Crystal & Space group & System & Functional & Remark & Result \\
\hline
TeSe2 & P-3m1 & - & HSE06+D3(BJ) & - & energy of formation 0.03 eV per atom \\
SrZnIn & C2/m, no. 12 & cell parameters taken from CaZnIn & LDA & - & density of states within about 0.2 eV of the Fermi level 0.452 states/eV per atom \\
MgHg$_2$Se$_3$ & Cc, no. 9 & - & SevenNet-0 (machine-learned potential) & - & energy of formation -0.53 eV per atom \\
LaYFe$_2$CGe$_2$ & Cm, no. 8 & +1% uniaxial deformation along [100] & r2SCAN & - & density of states within about 0.2 eV of the Fermi level 0.506 states/eV per atom; energy relative to the unstrained cell 1.078 meV/atom; uniaxial stress, positive in tension 2.094 GPa \\
HgZn$_5$S$_5$Se & P3m1, no. 156 & -0.8% uniaxial deformation along [0001] & PBEsol & - & volume 20.6 Å³ per atom \\
CuAgCdSiSe$_2$Te$_2$ & Ama2, no. 40 & - & WC & doubtful: it includes the strain energy of another functional's geometry & energy relative to the C2 order 7.604 meV/atom \\
Nb3VS8 & P-6m2 & - & PBEsol & doubtful: it includes the strain energy of another functional's geometry & energy of formation -1.15 eV per atom \\
α-lead(II) oxide & - & +2% uniaxial deformation along [100] & rVV10 & - & hole mass (harmonic mean over directions) 1.970 m_e; energy relative to the unstrained cell 0.085 meV/atom; uniaxial stress, positive in tension 0.075 GPa \\
Ir$_3$Cu$_2$ & R$\bar{3}$m, no. 166 & - & PET-OMat-S (machine-learned potential) & - & bulk modulus 243 GPa \\
TiW$_2$S$_2$Se$_4$ & P3m1, no. 156 & - & r2SCAN+D3(BJ) & - & volume 20.6 Å³ per atom \\
CaRuCuSi$_2$ & F222, no. 22 & F222 configuration & r2SCAN & - & volume 16.4 Å³ per atom \\
ScCsSe2 & R-3m & - & r2SCAN & without LO-TO splitting & top optical phonon 269 cm⁻¹ \\
sodium aluminum fluoride (Na$_3$AlF$_6$) & I4/mmm, no. 139 & 15 GPa & DD-PBE0 & - & calculated smallest direct gap 12.19 eV \\
EuRh2 & Fd-3m & -1.2% biaxial strain in the (001) plane & r2SCAN & - & density of states within about 0.2 eV of the Fermi level 2.194 states/eV per atom; spin polarisation near the Fermi level 77.42 %; largest spin moment on one atom 6.423 μB; energy relative to the unstrained cell 2.878 meV/atom; mean in-plane stress, positive in tension -2.160 GPa \\
C$_3$H$_{20}$N$_4$S$_{10}$ & Fmm2, no. 42 & 0.5 GPa & MACE-MPA-0+D3(BJ) (machine-learned potential) & - & volume 12.9 Å³ per atom \\
Ag$_8$In$_3$Au & R3m, no. 160 & - & PET-MAD-S 1.6 (machine-learned potential) & - & lowest optical phonon at the zone centre (negative if imaginary) -47.49 cm⁻¹ \\